Simulation summary

HSE06 on r2SCAN geometries run on melt-quenched amorphous InGaZnO4 (quench rate 270 K/ps), Zn atom (bonded to 4 O; 3.73 Å from the defect) at an O vacancy holding one H (charge +1; as H on metal; the missing O was bonded to 2 In and 2 Ga; nearest metals Ga at 1.9 Å, In at 2.2 Å, Ga at 2.6 Å, In at 2.8 Å and In at 3.5 Å) (remark: such values missed their lab check; a learned potential made the glass; the sign means little, as η is near 1) finished: ⁶⁷Zn quadrupole coupling C_Q (eQV_zz/h) = -13.5 MHz